Formula	Symmetry	System	Theory	Remark	Result
gaseous SiCl2Br2	-	name: dibromodichlorosilane	r2SCAN-D4//ωB97X-D3(BJ)	not checked against measurements	adiabatic electron affinity (AEA) 1.25 eV; first VDE of the corresponding monoanion 2.91 eV
ionizing electron–InCl(NH2) collision producing InCl + NH2⁺ + 2e in the gas phase	-	-	PBE0-D3(BJ)//ωB97X-D3(BJ)	not checked against measurements	thermodynamic threshold energy at 0 K 12.02 eV
surface-fluorinated bixbyite In2O3(111) (F coverage: 3.4 atoms/nm²)	-	reaction In* + 3 F* + 3 HCl(g) → In vacancy + InCl3(g) + 3 HF(g) at a top In atom (originally bonded to 3 O and 3 F), 1.78 nm² cell	ωB97M-V//r2SCAN+rVV10	r2SCAN+rVV10 missed its lab check on which materials etch	overall ΔE per removed atom 4.76 eV
polar orthorhombic (Pca21) Hf0.5Zr0.5O2 with Ba on 3.12% of the cation sites and compensating vacancies on 1.56% of the O sites	-	(001) film at -2% biaxial strain, one quasi-random Zr16Hf15BaO63 cell, single domain, axis 1 the long one and 3 along the polarization as counted from fluorite	r²SCAN	not checked against measurements; functionals disagree widely	clamped-film piezoelectric coefficient d33,f along the film normal -1.94 pm/V
reaction Ru(C6H6)(chd)(g) + 1/3 Si3H8(g) → RuSi(s) + 2 C6H6(g) + 7/3 H2(g)	-	chd: 1,3-cyclohexadiene	CCSD(T) with measured sublimation enthalpies and rev-vdW-DF2's formation energy of the solid	-	ΔrH(298 K) -2.39 eV
AlN(0001) with 3/4 ML NH2 and 1/4 ML NH3 on the top-layer Al atoms	-	reaction N-H* + Ru(dmbd)(CO)3 → N-Ru(CO)3(dmbd·H)* (Ru(dmbd)(CO)3 = tricarbonyl(2,3-dimethylbutadiene)ruthenium), 1.00 nm² cell, gas at 10 Pa	transition-state theory on rev-vdW-DF2//r2SCAN+rVV10	this method missed its lab check on sticking probabilities; includes a surface proton's move; the polar slab has an unscreened field; the product can fall back, so it assumes a further step that takes 1 s; with estimated vibrations	base-10 logarithm of the per-site net rate in s⁻¹ at 150 °C, assuming no competing reactions -35.8; base-10 logarithm of the per-site net rate in s⁻¹ at 250 °C, assuming no competing reactions -31.4; base-10 logarithm of the per-site net rate in s⁻¹ at 350 °C, assuming no competing reactions -28.4; base-10 logarithm of the per-site net rate in s⁻¹ at 450 °C, assuming no competing reactions -26.3
amorphous-phase InGaZnO4	-	O atom (bonded to 1 In and 3 Zn; 3.14 Å from the defect) at interstitial H (charge -1; as a hydroxyl; nearest metals Zn at 2.5 Å, Zn at 2.5 Å, Ga at 2.7 Å, In at 2.9 Å and Ga at 3.0 Å)	r²SCAN	such values missed their lab check; a learned potential made the glass; it may ionize in a larger cell; metals trap two of the electrons, and in HSE06 such forms are almost never as stable as charge +1	¹⁷O quadrupole coupling constant (C_Q) 2.55 MHz; asymmetry parameter η of the electric field gradient tensor 0.64
gas-phase reaction HfCl2(NMe2)2 → HfCl2(NMe2) + NMe2	-	-	ωB97M(2)//PBE0-D3(BJ)	not checked against measurements	enthalpy of bond dissociation at 298 K 404.7 kJ mol⁻¹
restructured bare (010) surface of β-Ga2O3 following adsorption of 15.3 molecules of HF per square nanometer	-	1.37 nm² cell	r2SCAN+rVV10	a rebuilt layer, which a real surface needn't reach	mean Bader charge before modification of surface Ga bonded to 2 F of the added atoms 1.96 e; avg. Bader partial charge, surface Ga carrying 2 added F, after modification 2.09 e; average backbond length to O before the modification for surface Ga bound to 2 of the added F (intact backbonds only) 1.959 Å; dbb(Ga–O), mean over intact back bonds, after modification, surface Ga bonded to 2 added F 1.955 Å
AlCl2F(a) → AlClF(a) + Cl(a) on IrAl(110)-Al/Ir	-	-	RPBE//rev-vdW-DF2	this method puts whole depositions too far uphill	energy of reaction with all species adsorbed separately 0.06 eV
monoclinic hafnia	#14	Ru_Hf center, charge -3, spin 1/2, about C1 symmetry, nucleus: O with 3 Hf at 2.04 to 2.13 Å, 3.14 Å from the atom with the most spin	DD-PBE0 on HSE06 geometries	this charge is never the stable one	¹⁷O hyperfine coupling (Axx + Ayy + Azz)/3 -2.43 MHz; uniaxial hyperfine constant b of the oxygen-17 nucleus (A∥ = a + 2b) -0.59 MHz; net unpaired spin inside the atomic Voronoi polyhedron 0.005 electrons
adsorbate-free Mo (110) facet	-	Si atom (bonded to N and 3 C; one of 2 alike) of intact adsorbed SiMe3(NHSiMe3), coverage 0.89 per nm²	r2SCAN ΔSCF on r2SCAN+rVV10 geometries	not checked against measurements	initial-state part of the Si 2p3/2 shift (relative to Si bonded to N and 3 C in gaseous SiMe3(NHSiMe3), after adding the adsorbate-free surface's work function) 1.87 eV
gaseous ZnCp2	-	name: bis(cyclopentadienyl)zinc	B2GP-PLYP-D3(BJ)//ωB97X-D3(BJ)	not checked against measurements	ionisation energy (vertical) 7.74 eV; adiabatic ionization potential 7.49 eV; EA_ad (rearranged anion structure) 0.52 eV; vertical detachment energy of the isomerized anion 1.78 eV
Ga-Zn-O in the amorphous phase (Ga:Zn at. ratio 1:1)	-	Ga atom (neighbours O at 1.85, 1.85, 1.86 and 1.88 Å; nearest metal Zn at 3.01 Å; 3.12 Å from the defect) at interstitial H (charge 0; as H on metal; nearest metals Zn at 1.7 Å, Zn at 1.9 Å, Ga at 3.1 Å, Zn at 3.4 Å and Ga at 3.6 Å)	HSE06 on r2SCAN geometries	a learned potential made the glass; the structure isn't a minimum in HSE06; this method's Ga and In couplings were 30 to 70% too small in two measured radicals; the isotropic part lacks core polarization; this form is never the stable one in HSE06	isotropic ⁶⁹Ga hyperfine interaction A_iso -46.0 MHz; ⁶⁹Ga hyperfine tensor eigenvalue closest to zero -44.6 MHz; intermediate-magnitude principal value of the ⁶⁹Ga hyperfine tensor -46.6 MHz; principal value of A(⁶⁹Ga) with the largest magnitude -46.8 MHz
tantalum	#229	-	PBEsol on rescaled r2SCAN geometries	not checked against measurements	area-normalized bulk ballistic conductance G_bal/A along [10-1] at room temperature 1.79 ×10¹⁵ S/m²
F-covered InP(110) at a coverage of 4.1 F atoms/nm², starting from the clean surface	-	removal of one surface atom as InF3(g), 1.47 nm² cell	RPBE//r2SCAN+rVV10	not checked against measurements; a rebuilt layer, which a real surface needn't reach; an upper bound	energy required for removal at the least strongly held site found, any ligands being taken from the surface 2.83 eV
α-cristobalite SiO2(101) with 4.9 single silanols per nm²	-	surface O atom (bonded to H, and to P of the adsorbate; accepting an H bond from O, donating an H bond to O; 1.4 Å above the adsorbate-free surface's top heavy atom) beside reacted PF5 (split into F4HOP (with OH from the slab, with no bond to the surface) and F (on Si)), coverage 0.61 per nm²	r2SCAN ΔSCF on r2SCAN+rVV10 geometries	its lab check passed, but had no case like this; other products may be lower	oxygen 1s ionisation energy referred to the adsorbate-free surface's vacuum level after calibration against a single measured line 539.48 eV; binding energy offset of the oxygen 1s photoemission peak from the substrate's own peak 1.51 eV; initial-state term of ΔEB(O 1s) relative to the substrate line 0.90 eV; screening component of the substrate-referenced oxygen 1s binding-energy shift 0.61 eV
substitutional platinum impurity on a host site 2.2 Å below the stepped (211) face of iridium	-	-	rev-vdW-DF2	-	Pt height above the topmost atoms of the clean surface -2.28 Å; off-site displacement of Pt 0.03 Å; nearest-neighbor Pt–Ir distance 2.67 Å; net charge on platinum (Bader partitioning) -0.10 e; maximum displacement of the host atoms 0.03 Å
zinc telluride	#216	non-dissociated 60° dislocation, Burgers vector 1/2⟨110⟩, line along ⟨110⟩, glide plane (111), lowest core structure found, dipole array with cores 20 Å apart	r²SCAN	not checked against measurements	lower end of the bond-angle range at the Zn core 89 deg; largest bond angle in the Zn core 145 deg; minimum relative change in atomic Voronoi volume at the Zn core, relative to bulk -6.6 %; maximum Voronoi volumetric strain of an atom at the Zn core, relative to bulk 28.4 %
4H-SiC:N (P63mc, [N] = 1.0×10²¹ cm⁻³, 2.08% of C sites)	-	periodic array of neutral dopants, site beside 4 Si (quasi-cubic), at the undoped r2SCAN lattice, site symmetry 3m, no spin-orbit coupling	r²SCAN	the same calculation in HSE06 missed its lab check; another form is close in energy, and other methods may prefer it	computed change in the gap between the host-like VBM and CBM on doping -0.042 eV
P63mc ZnO containing 2.6×10²¹ cm⁻³ of In_Zn substitutional defects (6.25% of Zn sites)	-	periodic array of neutral dopants, at the undoped r2SCAN lattice, no spin-orbit coupling	TASK on r2SCAN geometries	not checked against measurements	Fermi energy measured from the bottom of the conduction band in the dopant-free host with as many added electrons and a uniform neutralizing background 1.741 eV
gaseous Co(OAc)2⁺	-	triplet, cation of: bis(acetato)cobalt	ωB97M-V//ωB97X-D3(BJ)	-	ΔE_elec (quintet − triplet) 0.57 eV
the reaction (MeCp)* → cyclo[C(CH2)CHCHCHCH]* + H* on Pt(111)	-	-	harmonic transition-state theory on rev-vdW-DF2	this method missed its lab check on barriers	log10 of the rate constant of the forward reaction in s⁻¹ at 200 °C 6.5; log10 of the rate constant of the forward reaction in s⁻¹ at 300 °C 7.7; log10 of the rate constant of the forward reaction in s⁻¹ at 400 °C 8.6; log10 of the backward rate constant in site⁻¹ s⁻¹ at 300 °C and unit coverages 3.8
zinc-blende GeSi	-	Pd_Si center	G0W0 from r2SCAN + r2SCAN relaxation energies	less sure for a partly filled d or f shell; not converged with the cell's size; not checked against measurements	transition level ε(0/-) measured from the VBM 0.81 eV